First-principles data

DFT-PBEsol gives HgAcO6I (P312) (ε_biax = -1.5% in the (0001) plane) a volume of 15 Å³ per atom.

r²SCAN+D4+SOC gives Ga5NAs4 (I-4m2) a volume of 20 Å³ per atom.

rSCAN gives Zn2MgO3 (I-4m2) (P = 5 GPa) a volume of 11 Å³ per atom.

DFT-r2SCAN predicts that AuBaGe2 (R-3m) has a volume of 25 Å³ per atom.

DFT-r2SCAN predicts that CoFeNb10 (I4/mmm) has a volume of 17 Å³ per atom.

WC gives ordered Ga0.25Al0.75As0.75Sb0.25 (Cm) (ε_biax = -1% in the (100) plane) a volume of 24 Å³ per atom.

DFT-PBEsol gives YLiTe2 (P4/mmm) a volume of 28 Å³ per atom.

r²SCAN+rVV10 predicts that ordered Ca0.8Ba0.2Te (I4/mmm) has a volume of 35 Å³ per atom.